[rev-vdW-DF2] Ge4SSe3 (space group Pm, No. 6): lattice constant a = 4.373 angstrom, unit-cell edge length b = 3.842 angstrom, unit-cell parameter c = 10.93 angstrom, calculated density = 5.060 g/cm3, ⟨dNN⟩ = 2.541 angstrom, angle β between the conventional lattice vectors a and c = 90.33 degrees
[GGA-PBEsol] Y2Sc3N5 (space group R-3m, No. 166): lattice constant a = 3.275 angstrom, unit-cell parameter c = 40.09 angstrom, calculated density = 5.120 g/cm3, ⟨dNN⟩ = 2.298 angstrom
[PBE+D3(BJ)] CdI2-type hafnium diselenide: lattice constant a = 3.714 angstrom, unit-cell parameter c = 6.080 angstrom, calculated density = 7.692 g/cm3, ⟨dNN⟩ = 2.666 angstrom, minimum Hf–neighbor distance d_min = 2.666 angstrom [lab value: a = 3.748, c = 6.159 Å (octahedral coordination), density 7.46 g/cm³]
[GGA-PBE] AuCuCd2Pb2 (space group F222, No. 22) (remark: doubtful: the k-mesh, or the interpolation on it, may be too coarse): lattice constant a = 5.360 angstrom, unit-cell edge length b = 10.11 angstrom, unit-cell parameter c = 10.20 angstrom